Compound; Space group; Method; Result
monoclinic Tl2LaAcSe4; P2/m; r²SCAN+rVV10; "mean Bader charge (Tl) 0.55 e; mean Bader charge (La) 1.84 e; mean Bader charge (Ac) 1.98 e; mean Bader charge (Se) -1.23 e"
orthorhombic Ca2Ni3Si2; Pmma; DFT (r2SCAN); "mean Bader charge (Ca) 1.35 e; mean Bader charge (Ni) -0.58 e; mean Bader charge (Si) -0.49 e"
triclinic C16H10N4O2; P-1; r²SCAN+rVV10; "mean Bader charge (C) 0.31 e; mean Bader charge (H) 0.09 e; mean Bader charge (O) -1.19 e; mean Bader charge (N) -0.86 e"
rhombohedral LaBr2F; R3m; r²SCAN+rVV10; "mean Bader charge (La) 2.16 e; mean Bader charge (Br) -0.67 e; mean Bader charge (F) -0.82 e"
beta-germanium tetrabromide; -; r²SCAN+rVV10; "mean Bader charge (Ge) 1.53 e; mean Bader charge (Br) -0.38 e"
Mn2O3Br; Pnma; r²SCAN+U; "mean Bader charge (Mn) 1.82 e; mean Bader charge (O) -1.06 e; mean Bader charge (Br) -0.44 e"
C16H6O10V2; I4122; r²SCAN+rVV10; "mean Bader charge (V) 2.23 e; mean Bader charge (H) 0.09 e; mean Bader charge (C) 0.42 e; mean Bader charge (O) -1.17 e"
Gd2HgPb3; Cmmm; DFT (r2SCAN); "mean Bader charge (Gd) 1.38 e; mean Bader charge (Hg) -0.64 e; mean Bader charge (Pb) -0.71 e"
ZnNiCrO(PO4)2; Pnma; r²SCAN+U; "mean Bader charge (Zn) 1.47 e; mean Bader charge (Ni) 1.42 e; mean Bader charge (Cr) 2.11 e; mean Bader charge (P) 3.88 e; mean Bader charge (O) -1.42 e"
cubic ammonium hexachloropalladate ((NH4)2PdCl6); Fm-3m; r²SCAN+rVV10; "mean Bader charge (N) -1.13 e; mean Bader charge (H) 0.49 e; mean Bader charge (Pd) 1.04 e; mean Bader charge (Cl) -0.45 e"
hexagonal U3ZrSb5; P63/mcm; r²SCAN+rVV10; "mean Bader charge (U) 1.39 e; mean Bader charge (Zr) 1.25 e; mean Bader charge (Sb) -1.09 e"
rhombohedral Ba2RuOsO6; R-3m; DFT (r2SCAN); "mean Bader charge (Ba) 1.62 e; mean Bader charge (Ru) 1.48 e; mean Bader charge (Os) 2.19 e; mean Bader charge (O) -1.15 e"
Zr4PN2S; P-6m2; DFT (r2SCAN); "mean Bader charge (Zr) 1.76 e; mean Bader charge (P) -1.61 e; mean Bader charge (N) -1.98 e; mean Bader charge (S) -1.46 e"
monoclinic K2HgZn2Se4; C2/m; r²SCAN+rVV10; "mean Bader charge (K) 0.81 e; mean Bader charge (Hg) 0.48 e; mean Bader charge (Zn) 0.80 e; mean Bader charge (Se) -0.93 e"
orthorhombic IrZnGe2; Cmcm; DFT (r2SCAN); "mean Bader charge (Ir) -1.11 e; mean Bader charge (Zn) 0.55 e; mean Bader charge (Ge) 0.28 e"
CeRu2Si2; I4/mmm; DFT (r2SCAN); "mean Bader charge (Ce) 1.59 e; mean Bader charge (Ru) -1.02 e; mean Bader charge (Si) 0.22 e"
cubic HfNi4Rh; F-43m; DFT (r2SCAN); "mean Bader charge (Hf) 1.78 e; mean Bader charge (Ni) -0.29 e; mean Bader charge (Rh) -0.61 e"
monoclinic Bi3S4; C2/m; r²SCAN+rVV10; "mean Bader charge (Bi) 1.22 e; mean Bader charge (S) -0.91 e"
orthorhombic sodium iron trifluoride (NaFeF3); Cmcm; r²SCAN+U; "mean Bader charge (Na) 0.91 e; mean Bader charge (Fe) 1.58 e; mean Bader charge (F) -0.83 e"
CrF2; P21/c; r²SCAN+U; "mean Bader charge (Cr) 1.60 e; mean Bader charge (F) -0.80 e"
orthorhombic Ca2PaPuO8; Cmmm; DFT (r2SCAN); "mean Bader charge (Ca) 1.63 e; mean Bader charge (Pa) 2.94 e; mean Bader charge (Pu) 2.77 e; mean Bader charge (O) -1.12 e"
Pd6SnBi2; I4mm; DFT (r2SCAN); "mean Bader charge (Pd) -0.30 e; mean Bader charge (Sn) 0.86 e; mean Bader charge (Bi) 0.46 e"
VCoRh2; P4/mmm; DFT (r2SCAN); "mean Bader charge (V) 1.23 e; mean Bader charge (Co) 0.14 e; mean Bader charge (Rh) -0.68 e"
tetragonal CePd2GeSi; I4mm; DFT (r2SCAN); "mean Bader charge (Ce) 1.60 e; mean Bader charge (Pd) -0.69 e; mean Bader charge (Ge) -0.37 e; mean Bader charge (Si) 0.15 e"